First-principles data

Q: What does SCAN give for Te incorporated on the Se sublattice (Te_Se) in orthorhombic Ti2SeS (space group No. 44) (x_Te = 25%)?
A: The near-Fermi-level density of states (DOS, window half-width ≈ 0.4 eV) is 0.319 states/eV per atom.

Task: estimate the PBEsol result for MgAl (space group Pmma).
Answer: near-Fermi-level density of states (DOS, window half-width ≈ 0.4 eV) 0.398 states/eV per atom, highest Gamma-point phonon wavenumber of the calculated cell 307.4 cm^-1 and mixing energy relative to Mg and Al in the P63/mmc structure 0.870 meV/atom

Task: estimate the PBE result for Cd incorporated on the Ga sublattice (Cd_Ga) in tetragonal AlGaCoFe (space group No. 99) (site fraction 1/8).
Answer: near-Fermi-level density of states (DOS, window half-width ≈ 0.4 eV) 0.805 states/eV per atom, spin polarization P close to the Fermi level -43.03 % and largest local spin magnetic moment μ_spin 0.762 Bohr magnetons

Q: What does PBE give for WTe2 (space group Pmn21)?
A: The near-Fermi-level density of states (DOS, window half-width ≈ 0.4 eV) is 0.288 states/eV per atom.

Task: estimate the PBE+D3(BJ) result for TaW3Se8 (space group Pmm2) (remark: doubtful).
Answer: near-Fermi-level density of states (DOS, window half-width ≈ 0.4 eV) 0.260 states/eV per atom

Q: What does LDA give for monoclinic NiPdIr2Si4 (space group No. 6)?
A: The near-Fermi-level density of states (DOS, window half-width ≈ 0.4 eV) is 0.270 states/eV per atom.

Task: estimate the PBE result for Sb incorporated on the Pt sublattice (Sb_Pt) in trigonal PtSeTe (space group No. 156) (site fraction 1/9).
Answer: near-Fermi-level density of states (DOS, window half-width ≈ 0.4 eV) 0.347 states/eV per atom

Task: estimate the LDA result for HfNbSnS6 (space group P3m1).
Answer: near-Fermi-level density of states (DOS, window half-width ≈ 0.4 eV) 0.258 states/eV per atom

Task: estimate the PBE result for a neutral B interstitial (B_i) in hexagonal TaN (space group No. 187) (biaxial ε∥ = -2.4% on (0001), 36 atoms/cell).
Answer: near-Fermi-level density of states (DOS, window half-width ≈ 0.4 eV) 0.202 states/eV per atom

Task: estimate the LDA result for orthorhombic AlGaNAs (space group No. 17) (remark: doubtful).
Answer: near-Fermi-level density of states (DOS, window half-width ≈ 0.4 eV) 0.127 states/eV per atom

Q: What does r2SCAN give for orthorhombic NbTiSi4 (space group No. 38)?
A: The near-Fermi-level density of states (DOS, window half-width ≈ 0.4 eV) is 0.371 states/eV per atom.

Q: What does PBE give for a neutral N vacancy (next to 6 Hf) in Hf3NbN4 (space group Pm-3m) (32-atom cell)?
A: The near-Fermi-level density of states (DOS, window half-width ≈ 0.4 eV) is 0.386 states/eV per atom.

Q: What does PBE give for Li incorporated on the Pt sublattice (Li_Pt) in rhombohedral PtMgO2 (space group No. 166) (site fraction 1/7)?
A: The near-Fermi-level density of states (DOS, window half-width ≈ 0.4 eV) is 0.697 states/eV per atom.

Q: What does PBEsol give for rock-salt VC?
A: The near-Fermi-level density of states (DOS, window half-width ≈ 0.4 eV) is 0.547 states/eV per atom.

Q: What does PBEsol give for Zr incorporated on the Ca sublattice (Zr_Ca) in rhombohedral CaB3C3 (space group No. 160) (site fraction 1/4) (remark: doubtful)?
A: The near-Fermi-level density of states (DOS, window half-width ≈ 0.4 eV) is 0.247 states/eV per atom.

Task: estimate the LDA result for vanadium incorporated on the Mo sublattice in orthorhombic MoSi2 (space group No. 69) (+0.75% biaxial strain in the (110) plane, 1/9 doping) (remark: doubtful).
Answer: near-Fermi-level density of states (DOS, window half-width ≈ 0.4 eV) 0.193 states/eV per atom